Q: What does PBEsol on HSE06 geometries give for the Sc–Si complex (Sc_Hf–Si_Hf) in Hf1 O2 (space group Pca21) (charge 0, spin 1/2, about C1 symmetry, nucleus: Hf with 7 O at 2.03 to 2.29 Å, 4.77 Å from the atom with the most spin) (remark: a lower, rearranged state exists; the electron may be partly the host's own)?
A: The N↑ − N↓ in the atom's Voronoi cell is 0.000 electrons.

Q: What does ωB97M-V/SMD//B3LYP-D4 give for H3PO4-facilitated water attack on cluster-modeled SiO2 (Si(OH)3-OSi(OSiH3)3) with Si-O bond rupture in an aqueous medium (extra explicit waters: 3, etchant: 1 M, mechanism: associative) (remark: this method missed its lab check)?
A: The Gibbs energy of activation at 25 °C taken as the largest increase from the reactants or any preceding minimum is 68.1 kJ mol⁻¹, the common logarithm of the transition-state theory (TST) rate per bond per second in 1 molar etchant at 25 °C is 0.9 and the Eyring log(k_2/M⁻¹ s⁻¹) per bond at 25 °C and infinite dilution is 0.9.